Computed values

rev-vdW-DF2 gives Ir(C2H4)2(acac) adsorbed on Ir(211) (acac: acetylacetonate) (remark: this method missed its lab check) an adsorption energy (negative if bound) of -3.20 eV and a formation energy (against Ir(s), CH4(g), H2O(g) and H2(g)) of 7.32 eV. ωB97M-V/C-PCM//B3LYP-D4 predicts that the aqueous cleavage of the Ge-Ge bond of Ge(GeH3)(OH)2-GeH3 (a cluster model of germanium) by water (helped by F⁻) (3 more waters included explicitly, 1 mol dm⁻³ etchant, proceeds directly with no adduct) (remark: this method missed its lab check) has a Gibbs energy of the reactant complex relative to the separated reactants (25 °C) of 14.5 kJ/mol, a Gibbs energy of the first transition state relative to the separated reactants (Ge-O forms, Ge-Ge breaks and H transfer, 25 °C) of 100.8 kJ/mol, a Gibbs energy of the first intermediate relative to the separated reactants (with the bond broken and a new group on the center, 25 °C) of 94.0 kJ/mol, a Gibbs energy of the second intermediate relative to the separated reactants (with the bond broken and a new group on the center, 25 °C) of 106.1 kJ/mol, a Gibbs energy of the third transition state relative to the separated reactants (H transfer, 25 °C) of 103.9 kJ/mol and a Gibbs energy of the product complex relative to the separated reactants (25 °C) of 0.1 kJ/mol. hybrid DFT (HSE06) predicts that N_O in amorphous Ga-Zn oxide (Ga:Zn = 2:1) (on a threefold-coordinated O site with Ga (1.82, 1.84 Å) and Zn (1.95 Å) neighbors in the pristine host) (remark: a learned potential made the glass; not checked against measurements, and a related check on crystals missed; one site in one model) has a reaction energy of filling the O vacancy (negative if favourable) (from ½N2, charge 0 when empty and -1 when filled, Fermi level at the conduction band minimum) of -0.19 eV and a reaction energy of filling the O vacancy (negative if favourable) (from ½N2, charge +2 when empty and -1 when filled, Fermi level at the conduction band minimum) of -1.35 eV. ωB97M-V/SMD//B3LYP-D4 with no outer waters gives [WO2(OH)2(H2O)2]⁰(aq) (distorted octahedral, S = 0) an intrinsic atomic orbital charge on W of 2.06 e, a mean intrinsic atomic orbital charge per oxo ligand of -0.73 e, a mean intrinsic atomic orbital charge per hydroxide ligand of -0.44 e, a mean intrinsic atomic orbital charge per water ligand of 0.14 e and an intrinsic atomic orbital charge on the most positive H of 0.435 e. RPBE gives the Σ37 (610)[001] symmetric tilt grain boundary in bcc W (remark: not checked against measurements) a work of separation of 5.26 J/m². DFT (LDA) predicts that (Sc, Ta):ZrO2, antipolar orthorhombic Pbca, Sc/(all cations) = 3.12%, Ta/(all cations) = 3.12% (zero stress, one Zr30ScTaO64 special quasirandom structure (SQS)) (remark: not checked against measurements) has a shortest edge of the pseudocubic cell of 4.979 Å, a middle edge of the pseudocubic cell of 5.024 Å and a longest edge of the pseudocubic cell of 5.203 Å. DFT (r2SCAN) predicts that wurtzite GaN alloyed with Zn and Hf at 8.33% and 8.33% of the cation sites, respectively ((0001) growth plane, -2% biaxial strain, disorder represented by a single quasi-random Ga40Zn4Hf4N48 supercell) (remark: not checked against measurements) has a static permittivity perpendicular to c (at fixed strain) of 9.72 and a static permittivity along c (at fixed strain) of 11.70. HSE06 ΔSCF on r2SCAN+rVV10 geometries predicts that a C atom (in C2H3O2; bonded to 2 O and C, and to La of the surface) of reacted acetic acid (split into C2H3O2 (on La) and H (on O)) on bare hexagonal La2O3(0001) (coverage 0.83 per nm²) (remark: not checked against measurements; other products may be lower; a little less sure, as it converged slowly) has a core-level C 1s binding-energy shift (relative to C bonded to 2 O and C in gaseous AcOH) of -2.00 eV. scalar-relativistic r2SCAN gives a two-atom system of uncharged Cu and Rh in free space (lowest state found, φ defined by V(r) = (Z_1Z_2e²/4πε_0r)φ(r)) (remark: not checked against measurements) a screening function (1.3 Å apart) of 0.00199, a screening function (1.4 Å apart) of 0.00128, a screening function (1.5 Å apart) of 0.000793, a screening function (1.6 Å apart) of 0.000460, a screening function (1.8 Å apart) of 3.2e-05 and a screening function (2 Å apart) of -0.000175. transition-state theory on r2SCAN+rVV10 predicts that the reaction O-H* + Ru(tmm)(CO)3 → O-Ru(CO)3(tmm·H)* (Ru(tmm)(CO)3 = tricarbonyl(trimethylenemethane)ruthenium) at a full inhibitor layer of acetic acid (bound by AcOH + OH* → C2H3O2* + H2O; 3.4 per nm²) on amorphous SiO2 film surface with an areal OH density of 4.1/nm² (1.45 nm² supercell, gas pressure 10 Pa) (remark: not checked against measurements; an unconfirmed saddle; one patch of a glass that a learned potential made; the product can fall back, so it assumes a further step that takes 1 s; the slab has a lower form; with estimated vibrations) has a log10 of the net rate per site in s⁻¹, ignoring competing reactions (150 °C) of -24.4, a log10 of the net rate per site in s⁻¹, ignoring competing reactions (250 °C) of -22.5 and a log10 of the net rate per site in s⁻¹, ignoring competing reactions (350 °C) of -21.2. hybrid DFT (HSE06) gives As at the W position in 2H-WSe2 [P6_3/mmc] (Δμi = 0 for all elements, relative to the elemental phases) (remark: a hybrid suits this metal reservoir poorly; not checked against measurements) a formation energy with Fermi level in mid gap of 4.45 eV, a most stable charge with Fermi level in mid gap of -1 e, a formation energy with Fermi level at valence band top (charge 0) of 4.65 eV and a formation energy with Fermi level at valence band top (charge -1) of 5.21 eV. HSE06 on r2SCAN geometries gives an O atom (bonded to 1 In, 2 Ga and 1 Zn; to 1 In, 1 Ga and 1 Zn without the defect; 3.60 Å from the defect) at an O vacancy holding one H (charge -1; as H on metal; the missing O was bonded to 1 In, 1 Ga and 2 Zn; nearest metals Zn at 1.6 Å, Zn at 1.9 Å, Ga at 2.2 Å, In at 2.6 Å and Ga at 3.0 Å) in amorphous InGaZnO4 (cooled at 3 K/ps) (remark: such values missed their lab check; a learned potential made the glass; metals trap two of the electrons, and in HSE06 such forms are almost never as stable as charge +1) a quadrupole coupling C_Q of ¹⁷O of -2.22 MHz.